1. orthorhombic Ta4NbAu (Amm2): r²SCAN ρ 15.84 g/cm^3, mean distance to the closest neighbouring atom 2.802 Å, lattice parameter along the a axis 3.402 Å, cell parameter along the b axis 4.634 Å, lattice parameter c 13.49 Å, average bond length from Nb to its 8 closest atoms 2.833 Å
2. monoclinic BaAu4As2 (C2/m): r2SCAN+D3(BJ)-ATM+SOC (remark: doubtful: it includes the strain energy of another functional's geometry) ΔE_f -0.4 eV/atom
3. tetragonal BeAg2Cl4 (I-42m): GFN1-xTB (tight binding) bulk modulus B_0 26 GPa
4. (11-20)-oriented trigonal LaIrCoO6 surface (P312), d_slab = 7.6 Å: GGA-PBEsol (remark: doubtful) vacuum work function 5.7 eV
5. (001)-oriented tetragonal Pt8In surface (I4/mmm), d_slab = 3.9 Å: r²SCAN mean distance to the closest neighbouring atom 2.686 Å, slab thickness d between the centres of the outermost atoms 3.037 Å, closest atom–atom distance 2.649 Å
6. monoclinic Li2CoSnS4 (Pc), neutral Vac_Sn, 32-site supercell: HSE mean outward relaxation of the nearest neighbours around the defect 0.226 Å, largest host-atom relaxation distance 0.295 Å
7. orthorhombic HfVZrCrN4 (Pmm2): PET-OMat-S (machine-learned potential) bulk modulus B_0 232 GPa
8. tetragonal BaSrAu2P2 (I-4m2): optPBE-vdW near-Fermi-level density of states (DOS, window half-width ≈ 0.4 eV) 0.278 states/eV per atom
9. orthorhombic ordered Cs0.6Li0.4Br (Imm2), neutral Li_i, 30-site supercell: N12 calculated widest DOS gap near the Fermi level E_F 3.766 eV, calculated electronic gap between occupied and empty levels 0.000 eV
10. (001)-oriented tetragonal Hf2TiO6 surface (P4_2/mnm), d_slab = 18.7 Å: LDA electron affinity (EA) 2.5 eV
11. (11-20)-oriented trigonal TiNb3C2As2 surface (P3m1), d_slab = 4.9 Å: HSE calculated E_g 0.0 eV
12. monoclinic Be2HgZn3Te6 (Cm), Bi_Te (site 6 of 6), 1 of 18 replaced: r2SCAN+SOC (remark: doubtful: it includes the strain energy of another functional's geometry) ΔE_sub 1.9 eV
13. TaNbMo6 (P4/mmm), neutral Nb-on-Ta antisite, 32-atom cell, from the pure elements: GGA-PBEsol E_f 0.1 eV
14. tetragonal Au7AgGa2Sb2 (I4/mmm), neutral Vac_Sb, pure-element reservoirs, 24-atom supercell: PET-OMAD-S (machine-learned potential) E_f 1.1 eV
15. Al2PAs (R-3m), (11-20) surface, 5.4 Å film: SCAN+rVV10 (remark: doubtful: it includes the strain energy of another functional's geometry) surface energy 1.1 J/m²
16. monoclinic MgAg3ZnGa (P2_1/m): r²SCAN closest atom–atom distance 2.701 Å
17. monoclinic Sc3In3Ga2N8 (Cm), neutral Vac_In (site 2 of 3), pure-element reservoirs, 48-atom supercell: r²SCAN E_f 4.8 eV
18. β′-Mg9Si5, Bi_Mg (11-fold site), 1 of 18 replaced: r²SCAN lattice parameter along the a axis 7.190 Å, lattice parameter c 12.38 Å, average bond length at the dopant site (11 nearest neighbors) 3.183 Å, volume change per atom 2.245 %
19. (10-10)-oriented hexagonal Sc2Co3Ga surface (P6_3/mmc), d_slab = 8.6 Å: HSE near-Fermi-level density of states (DOS, window half-width ≈ 0.2 eV) 0.455 states/eV per atom, spin polarization P close to the Fermi level -21.56 %, maximum local spin moment 1.992 μB
20. tetragonal ZrPd5Zn4 (P4/mmm), In_Zn (site 2 of 2), 1 of 16 replaced: PET-OMAD-S (machine-learned potential) ΔE_sub 0.3 eV
21. monoclinic CoPt3Ni2 (C2/m): r²SCAN near-Fermi-level density of states (DOS, window half-width ≈ 0.2 eV) 0.918 states/eV per atom, spin polarization P close to the Fermi level -63.41 %, maximum local spin moment 2.095 μB
22. monoclinic Y4N2SSe2 (C2/m): GGA-PBEsol harmonic mean of the directional hole effective masses 0.846 m_0, median energy of optical transitions 5.124 eV
23. tetragonal Sc2FeRuCo4C2 (I4/mmm): MACE-MPA-0 (machine-learned potential) polycrystalline transverse sound velocity 3.346 km s⁻¹, θ_D from elastic constants 493.1 K
24. Nb4B2SnS (P-6m2), (11-20) surface, 8.2 Å film: PET-MAD-S 1.6 (machine-learned potential) surface energy 2.5 J/m²